Computed values

compound & system & functional & remark & result \\
\hline
bilayer of α-In2Se3-type In2S3 (fourfold side down) on α-In2Se3-type In2S3 (fourfold side up) in AcBbA BaAcB stacking & stacking order: bottom → top, anions: uppercase & r²SCAN+rVV10 & not checked against measurements; a layer's own planes slip at some shifts, so it may keep its form only by symmetry & vdW gap d$_{vdW}$ (atomic plane to atomic plane) 3.052 Å; interlayer shear frequency ω$_{S}$ in the rigid-layer model 14.6 1/cm; layer-breathing phonon frequency with the layers treated as rigid 26.4 1/cm \\
rhombohedrally stacked H-MoTe$_{2}$ bilayer (AbA/BcB from bottom to top) & under -4% biaxial strain, stacking listed bottom to top, anions in uppercase & LDA & not checked against measurements & vdW gap d$_{vdW}$ (atomic plane to atomic plane) 3.445 Å; electrostatic potential offset between vacuum plateaus (top minus bottom) -40.2 mV; interlayer shear frequency ω$_{S}$ in the rigid-layer model 16.4 1/cm; layer-breathing phonon frequency with the layers treated as rigid 23.9 1/cm; energy difference between the two topmost valence bands at K 51 meV; difference in mean electrostatic potential at the atomic sites (upper layer minus lower) -35.1 mV \\
bilayer InSe (parallel, AbbA BccB stacking) & under +1% biaxial strain, stacking listed bottom to top, anions in uppercase & LDA & not checked against measurements & vdW gap d$_{vdW}$ (atomic plane to atomic plane) 2.843 Å; electrostatic potential offset between vacuum plateaus (top minus bottom) -7.8 mV; interlayer shear frequency ω$_{S}$ in the rigid-layer model 14.8 1/cm; layer-breathing phonon frequency with the layers treated as rigid 25.2 1/cm; difference in mean electrostatic potential at the atomic sites (upper layer minus lower) -10.3 mV \\
bilayer of WSSe (Se-W-S from the bottom) on MoSSe (Se-Mo-S from the bottom) in AbA BcB stacking & site order bottom to top, uppercase = anion, coherently strained layers & LDA & not checked against measurements & vdW gap d$_{vdW}$ (atomic plane to atomic plane) 3.017 Å; electrostatic potential offset between vacuum plateaus (top minus bottom) -1336.9 mV; interlayer shear frequency ω$_{S}$ in the rigid-layer model 18.3 1/cm; layer-breathing phonon frequency with the layers treated as rigid 30.1 1/cm \\
monolayer H-MoSTe (Te-Mo-S from bottom to top) on monolayer WSe$_{2}$ with AbA BaB stacking & site order bottom to top, uppercase = anion, coherently strained layers & r²SCAN+rVV10 & not checked against measurements & vdW gap d$_{vdW}$ (atomic plane to atomic plane) 3.443 Å; electrostatic potential offset between vacuum plateaus (top minus bottom) -1459.6 mV; interlayer shear frequency ω$_{S}$ in the rigid-layer model 16.7 1/cm; layer-breathing phonon frequency with the layers treated as rigid 27.2 1/cm; 2D electron density lost by the bottom layer to the top layer -2.73 ×10¹² cm⁻² \\
van der Waals stack of two identically oriented BN monolayers in the Ab Bc arrangement & under -2% biaxial strain, stacking listed bottom to top, anions in uppercase & r²SCAN+rVV10 & not checked against measurements & vdW gap d$_{vdW}$ (atomic plane to atomic plane) 3.287 Å; electrostatic potential offset between vacuum plateaus (top minus bottom) 104.2 mV; interlayer shear frequency ω$_{S}$ in the rigid-layer model 35.4 1/cm; layer-breathing phonon frequency with the layers treated as rigid 87.9 1/cm; difference in mean electrostatic potential at the atomic sites (upper layer minus lower) 102.0 mV; 2D electron density lost by the bottom layer to the top layer -2.74 ×10¹² cm⁻² \\
an antiparallel bilayer of HfSe2 in AbC AcB stacking & under a vertical pressure of 4 GPa, sites lettered from the bottom, anions in capitals & r²SCAN+rVV10 & not checked against measurements & vdW gap d$_{vdW}$ (atomic plane to atomic plane) 2.815 Å; electrostatic potential offset between vacuum plateaus (top minus bottom) 83.4 mV; interlayer shear frequency ω$_{S}$ in the rigid-layer model 19.3 1/cm; layer-breathing phonon frequency with the layers treated as rigid 44.7 1/cm; difference in mean electrostatic potential at the atomic sites (upper layer minus lower) 65.8 mV; 2D electron density lost by the bottom layer to the top layer -2.02 ×10¹² cm⁻² \\
bilayer of α-In2Se3-type Ga2Se3 (fourfold side down) in AbBcA BcCaB stacking & stacking order: bottom → top, anions: uppercase & r²SCAN+rVV10 & - & vdW gap d$_{vdW}$ (atomic plane to atomic plane) 3.229 Å; layer-breathing phonon frequency with the layers treated as rigid 22.0 1/cm \\
bilayer of WSSe (S-W-Se from the bottom) on WSSe (Se-W-S from the bottom) in AbA BaB stacking & stacking order: bottom → top, anions: uppercase & rev-vdW-DF2 & not checked against measurements; sensitive to the choice of valence shells & vdW gap d$_{vdW}$ (atomic plane to atomic plane) 3.044 Å \\
R-type WSe$_{2}$ homobilayer with AbA BcB stacking & P = 1 GPa along the layer normal, ABC notation starting at the bottom, uppercase for anion sites & LDA & not checked against measurements & vdW gap d$_{vdW}$ (atomic plane to atomic plane) 2.964 Å; electrostatic potential offset between vacuum plateaus (top minus bottom) -82.4 mV; interlayer shear frequency ω$_{S}$ in the rigid-layer model 19.4 1/cm; layer-breathing phonon frequency with the layers treated as rigid 31.1 1/cm; energy difference between the two topmost valence bands at K 99 meV; difference in mean electrostatic potential at the atomic sites (upper layer minus lower) -79.0 mV \\
antiparallel ZrSe$_{2}$ homobilayer with the stacking sequence AbC AcB & stacking order: bottom → top, anions: uppercase & LDA & not checked against measurements; rough, as the gap is nearly or fully closed & vdW gap d$_{vdW}$ (atomic plane to atomic plane) 2.926 Å; electrostatic potential offset between vacuum plateaus (top minus bottom) 120.9 mV; interlayer shear frequency ω$_{S}$ in the rigid-layer model 13.4 1/cm; layer-breathing phonon frequency with the layers treated as rigid 34.8 1/cm; difference in mean electrostatic potential at the atomic sites (upper layer minus lower) 100.9 mV \\
antiparallel SnS$_{2}$ homobilayer with the stacking sequence AbC AcB & under +2% biaxial strain, stacking listed bottom to top, anions in uppercase & r²SCAN+rVV10 & not checked against measurements & vdW gap d$_{vdW}$ (atomic plane to atomic plane) 3.025 Å; electrostatic potential offset between vacuum plateaus (top minus bottom) 11.3 mV; interlayer shear frequency ω$_{S}$ in the rigid-layer model 19.8 1/cm; layer-breathing phonon frequency with the layers treated as rigid 32.0 1/cm; difference in mean electrostatic potential at the atomic sites (upper layer minus lower) 11.4 mV; 2D electron density lost by the bottom layer to the top layer -0.44 ×10¹² cm⁻² \\
a bilayer of α-In2Se3 (fourfold side up) on α-In2Se3 (fourfold side down) in AbBcA BaCcB stacking & under a vertical pressure of 8 GPa, sites lettered from the bottom, anions in capitals & rev-vdW-DF2 & not checked against measurements; rough, as the gap is nearly or fully closed; a layer's own planes slip at some shifts, so it may keep its form only by symmetry; the stacking is a saddle in r2SCAN+rVV10 once the layers' own planes may shear; sensitive to the choice of valence shells & vdW gap d$_{vdW}$ (atomic plane to atomic plane) 2.274 Å \\
an antiparallel bilayer of SnSe2 on ZrSe2 in AbC AcB stacking & sites lettered from the bottom, anions in capitals, strained to a common lattice & r²SCAN+rVV10 & not checked against measurements & vdW gap d$_{vdW}$ (atomic plane to atomic plane) 3.110 Å; electrostatic potential offset between vacuum plateaus (top minus bottom) 61.3 mV; interlayer shear frequency ω$_{S}$ in the rigid-layer model 15.3 1/cm; layer-breathing phonon frequency with the layers treated as rigid 29.1 1/cm; 2D electron density lost by the bottom layer to the top layer -0.78 ×10¹² cm⁻² \\
a parallel bilayer of PtSe2 in AbC AbC stacking & sites lettered from the bottom, anions in capitals & LDA & not checked against measurements; rough, as the gap is nearly or fully closed & vdW gap d$_{vdW}$ (atomic plane to atomic plane) 2.332 Å; interlayer shear frequency ω$_{S}$ in the rigid-layer model 33.4 1/cm; layer-breathing phonon frequency with the layers treated as rigid 35.5 1/cm \\
R-type WS$_{2}$ homobilayer with AbA BcB stacking & P = 0.5 GPa along the layer normal, ABC notation starting at the bottom, uppercase for anion sites & optB86b-vdW & not checked against measurements; sensitive to the choice of valence shells & vdW gap d$_{vdW}$ (atomic plane to atomic plane) 3.006 Å \\